First-principles data

## Pca2_1 ZrO₂ (101) slab in vacuum (8 cation layers), polar axis ∥ c, 1×2 cell (74 Å²), OH⁻ adsorption on the (+) face and H⁺ adsorption on the (−) face, 3 each per cell
r2SCAN on r2SCAN+rVV10 geometries results
remark: not checked against measurements; sensitive to the arrangement of H
vacuum level offset ΔE_vac (positive polar face minus negative polar face): 0.92 eV

## a free-standing (111) film of 4 cation layers cut from polar orthorhombic (Pca21) Hf0.5Zr0.5O2, polar axis c, Hf and Zr in alternate planes, with 1 × (OH⁻ added on the positive face and H⁺ added on the negative face) per 45 Å² cell
PBEsol on r2SCAN+rVV10 geometries results
remark: not checked against measurements; sensitive to the arrangement of H
vacuum level offset ΔE_vac (positive polar face minus negative polar face): 0.44 eV

## 5-cation-layer free-standing R3 HfO₂(111) slab, indexed on a 5.1 × 5.1 × 5.1 Å cell, with 2 H2O taken up on each face per 44 Å² cell, faces named by its polarization as cut
PBEsol on r2SCAN+rVV10 geometries results
remark: not checked against measurements; the film left that phase as it relaxed, and what it became depends on the search; sensitive to the arrangement of H
vacuum level offset ΔE_vac (positive polar face minus negative polar face): 0.00 eV